Compound, Symmetry, Theory, Remark, Result
MnFe3O5, Cmcm, r2SCAN+U, without scattering by spins, "a-axis lattice thermal conductivity κ_lat at room temperature (r2SCAN+U, phonon BTE) 6.96 W/(m·K); b-axis κ_L at room temperature from the phonon BTE with r2SCAN+U 4.74 W/(m·K); r²SCAN+U Boltzmann transport lattice thermal conductivity κ_lat along [001] at room temperature 3.74 W/(m·K); largest eigenvalue of κ_lat (r2SCAN+U, phonon BTE, T = 300 K) 6.96 W/(m·K); r2SCAN+U BTE mean phonon thermal conductivity at room temperature neglecting phonon-isotope scattering 5.15 W/(m·K)"
Co2(TeO3)Cl2, P21/m, r2SCAN+U+rVV10, without scattering by spins, "a-axis lattice thermal conductivity κ_lat at room temperature (r2SCAN+U, phonon BTE) 3.40 W/(m·K); b-axis κ_L at room temperature from the phonon BTE with r2SCAN+U 3.54 W/(m·K); r²SCAN+U Boltzmann transport lattice thermal conductivity κ_lat along [001] at room temperature 1.44 W/(m·K); r2SCAN+U BTE mean phonon thermal conductivity at room temperature neglecting phonon-isotope scattering 2.78 W/(m·K); lattice thermal conductivity along the most conductive direction at room temperature (dispersion-corrected r2SCAN+U) 3.5 W/(m·K)"
Cs4KNiO4, Pbca, r2SCAN+U, without scattering by spins, "a-axis lattice thermal conductivity κ_lat at room temperature (r2SCAN+U, phonon BTE) 0.33 W/(m·K); b-axis κ_L at room temperature from the phonon BTE with r2SCAN+U 0.40 W/(m·K); r²SCAN+U Boltzmann transport lattice thermal conductivity κ_lat along [001] at room temperature 0.55 W/(m·K); largest eigenvalue of κ_lat (r2SCAN+U, phonon BTE, T = 300 K) 0.55 W/(m·K); r2SCAN+U BTE mean phonon thermal conductivity at room temperature neglecting phonon-isotope scattering 0.44 W/(m·K)"